1. Fm-3m TaC(100) on Imma BaAg2(011): r²SCAN+rVV10 ideal work of separation (W_sep) 1.17 J/m2, shortest interatomic distance across the interface 2.26 Å, contact potential difference (CPD) 1.32 eV
2. R3̄m B₆As(101̄1)/P4/nmm BaHCl(001): r²SCAN+rVV10 with HSE06 band edges valence band offset E_v(B₆As) − E_v(BaHCl) 1.00 eV, conduction band offset E_c(B₆As) − E_c(BaHCl) -0.04 eV
3. Fm3̄m ZrO₂(111)/Fm3̄m PbS(100): r²SCAN+rVV10 with HSE06 band edges valence band offset E_v(ZrO₂) − E_v(PbS) -2.92 eV
4. Ge with an a-La₀.₆Ca₀.₄O₁.₃ overlayer: r²SCAN with hybrid band edges (remark: a learned potential made the glass; this method failed its lab check) electron barrier height 2.456 eV, hole barrier height 1.91 eV
5. AlAs/In0.125Al0.875As0.9375Sb0.0625 on GaAs(001): HSE06+SOC conduction band offset E_c(In₀.₁₂₅Al₀.₈₇₅As₀.₉₃₇₅Sb₀.₀₆₂₅) − E_c(AlAs) 0.013 eV, valence band offset E_v(AlAs) − E_v(In₀.₁₂₅Al₀.₈₇₅As₀.₉₃₇₅Sb₀.₀₆₂₅) -0.281 eV, calculated E_g(AlAs) 1.971 eV, calculated E_g(In₀.₁₂₅Al₀.₈₇₅As₀.₉₃₇₅Sb₀.₀₆₂₅) 1.703 eV
6. F4̄3m InAs(110)/I4̄2d CdSnAs₂(110): r²SCAN+rVV10 with dielectric-dependent hybrid r²SCAN band edges (remark: not checked against measurements) valence band offset E_v(InAs) − E_v(CdSnAs₂) -0.04 eV, conduction band offset E_c(InAs) − E_c(CdSnAs₂) 0.06 eV
7. P4̄m2 InGaSb₂(001) [zincblende (100)]/P3₁21 Te(101̄0): r²SCAN+rVV10 with HSE06 band edges valence band offset E_v(InGaSb₂) − E_v(Te) 0.38 eV, conduction band offset E_c(InGaSb₂) − E_c(Te) 0.08 eV
8. Pnma TiB(001)/Pbam PbZrO₃(001): r²SCAN+rVV10 with HSE06 band edges (remark: this method failed a lab check: a barrier's change between two metals on one substrate) electron Schottky barrier 0.29 eV, hole Schottky barrier 3.24 eV
9. P6₃/mmc InGaO₃(0001)/P6₃/mmc GaSe(0001): r²SCAN+rVV10 with HSE06 band edges valence band offset E_v(InGaO₃) − E_v(GaSe) -3.66 eV, conduction band offset E_c(InGaO₃) − E_c(GaSe) -2.16 eV
10. Fm3̄m Rh₂P(111) on Fm3̄m K₂PtCl₆(111): r²SCAN+rVV10 (remark: this method failed a lab check: work of separation) ideal work of separation (W_sep) 0.89 J/m2
11. Ge0.25Si0.75/Ge heterojunction, strained to Ge0.25Si0.75 (110): HSE06+SOC conduction band offset E_c(Ge) − E_c(Ge0.25Si0.75) 0.203 eV, valence band offset E_v(Ge0.25Si0.75) − E_v(Ge) -0.806 eV, calculated E_g(Ge0.25Si0.75) 1.035 eV, calculated E_g(Ge) 0.432 eV
12. P6₃mc AlN(101̄0) on Fm3̄m Cu(100): r²SCAN+rVV10 (remark: an idealized interface; this method failed its lab check) inverse interfacial capacitance density including ionic relaxation -1.5 m²/F, extra SiO₂-equivalent thickness with electronic and lattice screening -0.5 Å